Calculated properties

Calculations on trigonal CuNi2In2 (P-3m1, #164) (lattice fixed to that of CuAu2In2) with v2-sregTM yield a theoretical band gap Eg of 0.0 eV.
Calculations on orthorhombic CoNi3Si4 (Pmc21, #26) with r2SCAN meta-GGA yield a theoretical band gap Eg of 0.0 eV.
Calculations on CsCrSb2S7 (C2) with HSE06 hybrid DFT yield a theoretical band gap Eg of 2.4 eV.
Calculations on rhombohedral MoS2 (R-3m, #166) with r2SCAN meta-GGA yield a theoretical band gap Eg of 0.0 eV.
Calculations on orthorhombic FeBi2O6 (Pnnm, #58) with HSE06 hybrid DFT yield a theoretical band gap Eg of 0.0 eV.
Calculations on monoclinic LiCoFeO3 (C2, #5) with HSE06 hybrid DFT yield a theoretical band gap Eg of 2.0 eV.
Calculations on Y2HfTaZn12 (P-6m2) with rSCAN yield a theoretical band gap Eg of 0.0 eV.
Calculations on orthorhombic ZrNbSiGe (Pmmm, #47) with r2SCAN meta-GGA yield a theoretical band gap Eg of 0.0 eV.
With PBEsol+DMFT, we obtain for orthorhombic Ta3NbW2Cu2 (Pmm2, #25) a theoretical band gap Eg of 0.0 eV.
Calculations on Ca2Co3Cd (R-3m) (spins 120° order) with HSE06 hybrid DFT yield a theoretical band gap Eg of 0.0 eV.
With DFT-LDA, we obtain for SrMg3PbN4 (Cm) (-3% uniaxial strain along [001]) a theoretical band gap Eg of 0.4 eV.
With HSE06 hybrid DFT, we obtain for tetragonal LuBiAl2O6 (P4/mmm, #123) a theoretical band gap Eg of 4.3 eV.
With HSE06 hybrid DFT, we obtain for Ni6InSb (P4/mmm) a theoretical band gap Eg of 0.0 eV.
With r2SCAN meta-GGA, we obtain for monoclinic RbLiCuP (P21/m, #11) a theoretical band gap Eg of 0.6 eV.
With evGW0@r2SCAN, we obtain for trigonal W2CrSe4Te2 (P3m1, #156) a theoretical band gap Eg of 0.7 eV.
With HSE06+D3, we obtain for C2H4N2S2 (P21/c) a theoretical band gap Eg of 3.3 eV.
With HISS, we obtain for 36H-SiC (P3m1) a theoretical band gap Eg of 3.3 eV. Experiment gives SiC (6H) a band gap of 3.0 eV (approximate value).
Calculations on C10H5FN2 (P-1) (at 1.5 GPa) with HSE06+D3(BJ) (remark: doubtful: the cell isn't fully relaxed) yield a theoretical band gap Eg of 3.0 eV.
Calculations on trigonal Ta2WVTe8 (P3m1, #156) ((0001) plane strained biaxially by -1.6%) with rev-vdW-DF2 yield a theoretical band gap Eg of 0.0 eV.
Calculations on tetragonal Mg5Pd4Pt (P4/mmm, #123) with HSE06 hybrid DFT yield a theoretical band gap Eg of 0.0 eV.
With HSE06 hybrid DFT, we obtain for Sr2UMgO6 (Fm-3m) a theoretical band gap Eg of 4.2 eV.
With HSE12s, we obtain for monoclinic IrSn (P21/c, #14) a theoretical band gap Eg of 0.0 eV.
With LC-ωPBE, we obtain for orthorhombic RbTlAu2I4 (I222, #23) a theoretical band gap Eg of 8.3 eV.
Calculations on Ba2SrO3 (C2/m) (C2/m order) with HSE06 hybrid DFT yield a theoretical band gap Eg of 3.7 eV.